Calculated properties

wurtzite ZnTe (space group P6₃mc, #186), interstitial sulfur (Sᵢ) / the study of a defect in DD-RSH-CAM (with r2SCAN+rVV10's lattice and size correction) / DD-RSH-CAM donor transition level below the conduction band minimum: 2.67 eV / defect acceptor level above the VBM (DD-RSH-CAM): 1.90 eV / deepest defect level from the nearest band edge (DD-RSH-CAM): 0.92 eV
Sn3O4 (space group P21/c), interstitial Ag / the study of a defect in DD-RSH-CAM (with r2SCAN+rVV10's lattice and size correction) / DD-RSH-CAM donor transition level below the conduction band minimum: 0.40 eV / defect acceptor level above the VBM (DD-RSH-CAM): 2.51 eV / deepest defect level from the nearest band edge (DD-RSH-CAM): 0.40 eV
Mg2Ge2As3P (space group C2), interstitial Fe / the study of a defect in DD-RSH-CAM (with r2SCAN's lattice and size correction) / DD-RSH-CAM donor transition level below the conduction band minimum: 0.31 eV / defect acceptor level above the VBM (DD-RSH-CAM): 1.93 eV / deepest defect level from the nearest band edge (DD-RSH-CAM): 0.67 eV
greenockite (CdS), interstitial carbon (Cᵢ) / the study of a defect in DD-RSH-CAM (with r2SCAN+rVV10's lattice and size correction) / DD-RSH-CAM donor transition level below the conduction band minimum: 0.77 eV / defect acceptor level above the VBM (DD-RSH-CAM): 2.71 eV / deepest defect level from the nearest band edge (DD-RSH-CAM): 1.24 eV